Q: What does HSE06 ΔSCF on r²SCAN+rVV10 geometries give for an F atom (bonded to Xe) of intact adsorbed XeF2 on amorphous Al2O3 with 7.2 F atoms/nm² (at a coverage of 0.90/nm²) (remark: its lab check passed, but had no case like this; one small patch, and a learned potential made the glass; the surface is metastable, as it has a lower form; at best metastable, as a reacted form is lower; less sure, as electrons probably drifted into a level that the hole pulls down)?
A: The fluorine 1s ionisation energy referred to the adsorbate-free surface's vacuum level after calibration against a single measured line is 692.24 eV.

Q: What does rev-vdW-DF2 give for SiH2F2 adsorbed on tetragonal MoSi2(110) with mixed Mo/Si termination (remark: this method missed its lab check on binding energies)?
A: The harmonic-oscillator adsorption free energy at 10 Pa, 200 °C is -0.08 eV, the harmonic-oscillator adsorption free energy at 10 Pa, 300 °C is 0.17 eV and the harmonic-oscillator adsorption free energy at 10 Pa, 400 °C is 0.42 eV.

Q: What does PBE0-D3(BJ)/SMD//B3LYP-D4 with 12 explicit outer waters give for the aqueous equilibrium [GaCl4]⁻ + Cl⁻ ⇌ [GaCl5]²⁻ (remark: the same calculation in ωB97M-V/SMD missed its lab check; the method's mean absolute error on like measurements is 2.2 log units; a species often fell apart among outer waters)?
A: The log₁₀ K_bind (25 °C) is -6.8.

Task: estimate the HSE06 ΔSCF result for an Al atom (bonded to 4 O at 1.70 to 1.80 Å; 2.3 Å from the defect's centre; at the interface) at interstitial H (charge +1; 1.5 Å into the amorphous SiO2 from the interface) in a stack of amorphous Al2O3 film on amorphous SiO2 (remark: atoms' shifts narrowly missed their lab check; one small model of the interface; includes a wider rearrangement of the stack; the frozen core made Al's shifts 12% off in test molecules; not converged with the cell's size).
Answer: Al 2p BE shift vs. the same atom without the defect 0.36 eV